compound & symmetry & case & theory & remark & ΔE$_f$ [eV atom⁻¹] \\
\hline
Ge2Te5 & C2/m & - & PBEsol & - & 0.00 \\
rhombohedral PdPt$_2$Ca$_3$Sr & R-3m & R-3m site ordering, fraction of unlike pairs = 50% & HSE06 & doubtful: it includes the strain energy of another functional's geometry & -0.80 \\
orthorhombic Al$_3$Co$_5$ & Cmmm & - & PBEsol & - & -0.40 \\
monoclinic VTiHfSe$_6$ & Cm & - & BEEF-vdW & - & -0.99 \\